We ran BLYP on the (112̄0) face of CsPtF₆ (space group R3̄m, no. 166) (12.0 Å thick) (remark: doubtful: it includes the strain energy of another functional's geometry) and found that its surface energy is 0.10 J/m2.
When the (010) face of YScGe₂ (space group Pmc2₁, no. 26) (11.1 Å thick) is calculated with PET-OMAD-S (machine-learned potential), the surface energy is 1.46 J/m2.
When the (110) surface of half-Heusler MgPdSb (space group F-43m) (19.9 Å film) is calculated with hybrid DFT (HSE06) (remark: doubtful: it includes the strain energy of another functional's geometry), the surface energy is 0.93 J/m2.
We ran DFT (r2SCAN) on the (112̄0) face of 3R-calcium digermanide (7.9 Å thick) and found that its surface energy is 1.02 J/m2.